Computed values

According to DFT-LDA, Ti6CN (P-31c) has a repulsion by spin fluctuations μₛ of 0.30.